| Compound | Space group | Case | Functional | Result |
|---|---|---|---|---|
| Sc5As4Se | I4/m | - | DFT (r2SCAN) | ρ_calc 4.89 g/cm³; energy above the lowest-energy combination of other phases -1 meV/atom; N(EF) 0.21 per eV per atom |
| Y3ZrO6 | R-3 | (11-20) surface | r2SCAN+rVV10 | surface energy 1.29 J/m^2 |
| RbAg3Au2 | P6/mmm | - | DFT-PBEsol | phonon-limited electrical resistivity at 300 K in the lowest-resistivity direction 4.55 uOhm cm; resistivity anisotropy ρ_max/ρ_min 2.65; phonon-limited electrical resistivity at 77 K from the Ziman formula 1.73 uOhm cm; relative temperature coefficient of the electron-phonon resistivity, d(ln ρ)/dT, at 300 K 0.341 % per K; Drude scattering time τ at 300 K 21.3 fs; plasma frequency (PBEsol) 5.43 eV |
| Si2TeS3 | P2_1 | - | r2SCAN+rVV10 | heat of formation -0.56 eV per atom |